Crystal, Symmetry, Case, Theory, Remark, Result
ZrSi2, Cmcm, Si-rich by 0.2 at.%, PBEsol + dilute-defect thermodynamics, the same calculation in r2SCAN missed its lab check on diffusion in compounds; a lower path may exist, "c-axis effective activation energy for diffusion mediated by Zr vacancies at 300 °C, E_f + Em 5.36 eV; effective activation energy for divacancy-mediated diffusion along the c axis at 300 °C (formation + migration) 4.31 eV; Ea,eff for Zr_i-mediated diffusion along [001] at 300 °C (formation + migration) 7.97 eV"
Zr4Al3, P6/mmm, Al-rich by 0.2 at.%, r²SCAN + dilute-defect thermodynamics, this method missed its lab check on diffusion in compounds, "c-axis effective activation energy for diffusion mediated by Zr vacancies at 300 °C, E_f + Em 1.95 eV"
ZrAl, Cmcm, 0.2 at.% excess Zr, PBEsol + dilute-defect thermodynamics, the same calculation in r2SCAN missed its lab check on diffusion in compounds, "apparent activation energy of b-axis diffusion at 300 °C, Zr vacancy mechanism, formation plus migration 5.39 eV; effective activation energy for diffusion via Al interstitials along the b axis at 300 °C (formation + migration) 4.62 eV; effective activation energy for diffusion via Zr interstitials along the b axis at 300 °C (formation + migration) 3.84 eV"
ZrSi, Cmcm, Si-rich by 0.2 at.%, r²SCAN + dilute-defect thermodynamics, this method missed its lab check on diffusion in compounds; a lower path may exist, "effective activation energy for Zr vacancy-mediated diffusion along the a axis at 300 °C (formation + migration) 3.97 eV; Arrhenius activation energy of Da for the Si antisite-vacancy pair at 300 °C, including defect formation and migration 3.14 eV; effective diffusion activation energy Ea at 300 °C, Zr self-interstitial mechanism, a direction, sum of formation and migration energies 11.26 eV"